First-principles data

Calculations on B19 AuCd in Pmma with r2SCAN yield a formation energy per atom of -0.21 eV atom⁻¹. As measured, AuCd (phase not stated) has a formation enthalpy of -9.28 kcal/mol (298.15 K).
With r2SCAN, we obtain for Ti2MnSi6 in C222 a formation energy per atom of -0.37 eV atom⁻¹.
Calculations on ScNi2B2 in I4/mmm with r2SCAN yield a formation energy per atom of -0.61 eV atom⁻¹.
With PBE, we obtain for Si4B2O11 in I-4m2 a formation energy per atom of -2.64 eV atom⁻¹.